First-principles data

According to r²SCAN molecular dynamics, the recoil ejection of NH4 from the surface of β-Si3N4(0001) with 6.0 NH2 and 6.0 NH per nm², then modified (added HCl: 2.7 per nm²) (kick along the outward normal to the group NH4 as a whole, which has no covalent bonds to the surface and whose N lies 1.01 Å below the highest atom, 1.50 nm² cell at 0 K, one trajectory after a recoil of 5.961 eV) has a NH4 kinetic energy perpendicular to the surface at 6.75 fs of 5.72 eV, a NH4 kinetic energy perpendicular to the surface at 13.7 fs of 5.15 eV, a NH4 kinetic energy perpendicular to the surface at 20.83 fs of 4.55 eV, a NH4 kinetic energy perpendicular to the surface at 28.29 fs of 4.01 eV and a NH4 kinetic energy perpendicular to the surface at 35.23 fs of 3.60 eV.